1. YCu2Ga2 [I4/mmm]: DFT-r2SCAN density 6.99 g/cm³, cohesive energy 4.00 eV/atom, states at Fermi level 0.46 per eV per atom
2. Li2OsO3 [C2/m, monoclinic]: DFT-r2SCAN density 8.14 g/cm³, cohesive energy 4.94 eV/atom, states at Fermi level 0.09 per eV per atom
3. TlAuTe [Pmma, orthorhombic]: r²SCAN+rVV10 density 9.69 g/cm³, energy above competing phases 3 meV/atom, cohesive energy 3.10 eV/atom, states at Fermi level 0.07 per eV per atom
4. AuPH [R-3m, rhombohedral]: DFT-r2SCAN density 5.11 g/cm³, energy above competing phases 59 meV/atom, cohesive energy 3.10 eV/atom
5. NaMn2F5 [P-1]: DFT-r2SCAN density 3.67 g/cm³, energy above competing phases 21 meV/atom, cohesive energy 4.39 eV/atom
6. Ti9O [Cm, monoclinic]: DFT-PBE density 4.64 g/cm³, cohesive energy 5.61 eV/atom, states at Fermi level 0.96 per eV per atom
7. RbPdAuCl4 [P-1, triclinic]: DFT-r2SCAN density 4.09 g/cm³, energy above competing phases 66 meV/atom, cohesive energy 2.92 eV/atom
8. NaBi4CoO8 [P-1, triclinic], no spin: r²SCAN+U density 8.30 g/cm³
9. WNiSi [P-62m]: DFT-r2SCAN density 11.91 g/cm³, cohesive energy 6.07 eV/atom, states at Fermi level 0.71 per eV per atom
10. (S2F3)(AsF6) [P1, triclinic]: r²SCAN+D4 density 2.96 g/cm³
11. ReMn6Ir6 [I4/mmm, tetragonal]: DFT-r2SCAN density 15.37 g/cm³, energy above competing phases 31 meV/atom, cohesive energy 5.77 eV/atom, states at Fermi level 0.55 per eV per atom
12. PdF4 [P4_12_12, tetragonal]: DFT-r2SCAN density 4.53 g/cm³, energy above competing phases 31 meV/atom, cohesive energy 2.85 eV/atom
13. KNiO2 [P4/nmm]: r²SCAN+U density 3.77 g/cm³
14. ScNi3B2 [P6/mmm, hexagonal]: DFT-PBE density 6.38 g/cm³, energy above competing phases 62 meV/atom, cohesive energy 5.64 eV/atom, states at Fermi level 0.67 per eV per atom
15. rock-salt TlBr [Fm-3m, cubic]: DFT-r2SCAN density 6.32 g/cm³, cohesive energy 2.68 eV/atom [experiment: TlBr (Pm-3m): cohesive energy = 2.4 eV per atom; TlBr (cubic, Pm-3m): density = 7.5 g/cm³]
16. ReCo2 [Fd-3m, cubic]: DFT-r2SCAN density 14.20 g/cm³, cohesive energy 5.59 eV/atom, states at Fermi level 0.707 per eV per atom
17. Bi2MgO6 [P42/mnm]: DFT-r2SCAN density 7.81 g/cm³, energy above competing phases 10 meV/atom, cohesive energy 3.98 eV/atom
18. RbCuCl3 [Pbcn]: DFT-r2SCAN density 3.27 g/cm³, energy above competing phases -5 meV/atom, cohesive energy 3.08 eV/atom
19. ScRh2Pb [Fm-3m, cubic]: DFT-PBEsol density 11.31 g/cm³, states at Fermi level 1.26 per eV per atom
20. Mn3FeO8 [Cmmm, orthorhombic]: r²SCAN+U density 5.11 g/cm³, states at Fermi level 0.181 per eV per atom
21. CaAu2Al [P6_3/mmc, hexagonal]: DFT-r2SCAN density 9.18 g/cm³, energy above competing phases 12 meV/atom, cohesive energy 3.84 eV/atom, states at Fermi level 0.35 per eV per atom
22. CsScO2 [Cmce]: DFT-PBE density 3.77 g/cm³, energy above competing phases -17 meV/atom, cohesive energy 5.42 eV/atom
23. LaMg2H7 [P4_12_12, tetragonal]: DFT-r2SCAN density 3.38 g/cm³, cohesive energy 2.80 eV/atom [experiment: density = 3.349 g/cm³]
24. Ti4MnAl8 [Cmmm, orthorhombic]: DFT-r2SCAN density 3.70 g/cm³, cohesive energy 4.26 eV/atom, states at Fermi level 0.482 per eV per atom